formula	symmetry	case	method	remark	result
m-hafnium oxide	-	$\mathrm{Br_{O}}$, O site surrounded by 3 Hf atoms averaging 2.08 Å away, m$_{tot}$(q = +3) = 0 μB, m$_{tot}$(q = +2) = 1 μB	HSE06	it has rearranged away from the named sites; a lower electronic state was found; one charge is never the lowest (negative U); such energies were too low in their lab check	photon energy of vertical emission on electron capture at charge +3, if radiative 1.59 eV
beta-silicon nitride	P6$_3$/m	$\mathrm{Si_{i}}$, spin-polarized, total moment 1 μB at charge state +1 and 0 μB at charge state 0	HSE06	the spin is unsure; such energies were too low in their lab check	photon energy of vertical emission on electron capture at charge +1, if radiative 1.43 eV; E$_{abs}$ for electron photoemission to the conduction band from q = 0 (vertical) 3.36 eV; classical (Franck-Condon) emission energy for radiative hole capture at charge 0 2.41 eV; vertical optical transition energy for hole ionization at q = +1 4.34 eV